Calculated properties

NaIn2UBr6 (R3) / r²SCAN+U / EFG V$_{zz}$ (Na): 0.165 ×10²¹ V/m² / η of the EFG at Na: 0.00 / magnitude of e²qQ/h at the Na site: 0.415 MHz / position of the highest-frequency peak in the sodium NQR spectrum: 0.207 MHz